Calculated properties

Formula, Space group, System, Theory, Remark, Result, experiment
MoO₄Zn, I4₁/a, -, DFT (PBEsol), -, static εr 24.0, "MoO4Zn (P-1): static permittivity 8.67 (ceramic, microwave frequency)"
Mo₃N₄Ti, P-6m2, -, PET-OMAD-S (machine-learned potential), -, B0 317 GPa, -
Al₂AsGa₂N₃, Cmm2, -, HSE06 hybrid DFT, -, computed band gap 0.29 eV, -
Mg5ZnS2Te4, P3m1, -, r2SCAN meta-GGA, -, electron effective mass m* 0.23 m_e, -
Cd3Zn2S4Se, R3m, -1% uniaxial strain along [11-20], DFT (PBEsol), -, "elastic strain energy 0.427 meV per atom; uniaxial stress (+ tensile, − compressive) -0.594 GPa", -
AuPtScZn, F-43m, -, DFT (PBEsol), -, formation enthalpy -0.76 eV per atom, -
AgF₆Sn, P-1, -1.5% biaxial strain parallel to (001), OFR2, -, density of states N(E) averaged over approximately EF ± 0.2 eV 0.619 states/eV per atom, -
Au4Ga3, I4/mmm, -, r2SCAN meta-GGA, -, density of states N(E) averaged over approximately EF ± 0.2 eV 0.212 states/eV per atom, -
AsPTe₃, Cm, -, M05-2X, -, computed band gap 2.44 eV, -
CuHfInPd, F-43m, +4.5% biaxial strain parallel to (110), r2SCAN meta-GGA, -, volume per atom 17.6 Å^3/atom, -
BiCaCuTe₃, P2₁/m, -, DFT (PBEsol), -, formation enthalpy -0.59 eV per atom, -
AgMn2GaSe4, I-42m, -, HSE06 hybrid DFT, not the ground state, computed band gap 1.53 eV, -